As4 Cs7 Fe4 I5 (P4/mmm) by DFT-r2SCAN => calculated band gap Eg 0.00 eV
NaPb2GdTe4 (I4/mmm) by r²SCAN+rVV10 => formation energy per atom -0.99 eV atom⁻¹